We ran optB88-vdW//rev-vdW-DF2 on the reaction HI* → H* + I* on Al/Rh-terminated RhAl(110) precovered with 7.9 P per nm² (1.01 nm² cell) (remark: the same calculation in rev-vdW-DF2 missed its lab check on clean surfaces' barriers; the surface itself rearranges; the layer rearranges into a lower form than its reference; the layer has a lower arrangement that the search missed; the search may have missed a lower arrangement of the layer; the products may have a lower form, or attract; no saddle, as the path falls straight to the products; a reactant or product has no intact minimum) and found that its proposed-path E_max relative to infinitely separated product adsorbates is 0.49 eV.
When Si3H8* → SiH3SiH2SiH2* + H* on I-precovered, Si-terminated TaSi2(10-12) (6.5 I/nm²) (slab area 1.53 × 10⁻¹⁴ cm² per cell) is calculated with RPBE//rev-vdW-DF2 (remark: the surface itself rearranges; an adsorbed state may be short-lived; the search may have missed a lower arrangement of the layer; the barrier may be far too high, as the top wasn't joined to the reactant; no saddle, as the path falls straight to the products; further bonds break past the saddle), the proposed-path E_max relative to infinitely separated product adsorbates is 1.08 eV.
We ran optB88-vdW//rev-vdW-DF2 on the reaction O2* → 2 O* on Ir(211) precovered with 1.6 (MeCp) per nm² (1.82 nm² cell) (remark: the same calculation in rev-vdW-DF2 missed its lab check on clean surfaces' barriers; no saddle was found on the path) and found that its proposed-path E_max relative to infinitely separated product adsorbates is 2.64 eV.
When the reaction Si2H6* → SiH3SiH2* + H* on Rh(111) precovered with 1.3 hfac per nm² (1.57 nm² cell, hfac: hexafluoroacetylacetonate) is calculated with r²SCAN+rVV10//rev-vdW-DF2 (remark: the same calculation in rev-vdW-DF2 missed its lab check on clean surfaces' barriers; no saddle was found on the path; the slab's lower magnetic state isn't used; further bonds break past the saddle), the proposed-path E_max relative to infinitely separated product adsorbates is 3.46 eV and the maximum energy along the proposed reaction path, relative to the gas-phase reactant is -0.24 eV.
When the reaction H2O2* → 2 OH* on Mo(110) precovered with 2.3 (EtCp) per nm² (1.75 nm² cell) is calculated with rev-vdW-DF2 (remark: this method missed its lab check on clean surfaces' barriers; no saddle, as the path falls straight to the products; the top lies below the separated reactants or products), the proposed-path E_max relative to infinitely separated product adsorbates is 5.27 eV.
We ran rev-vdW-DF2 on the reaction SiH2I2* → SiHI2* + H* on Si-terminated CoSi2(111) precovered with 5.4 Co per nm² (1.12 nm² cell) (remark: this method missed its lab check on clean surfaces' barriers; no saddle was found on the path) and found that its proposed-path E_max relative to infinitely separated product adsorbates is 0.69 eV and its maximum energy along the proposed reaction path, relative to the gas-phase reactant is -2.83 eV.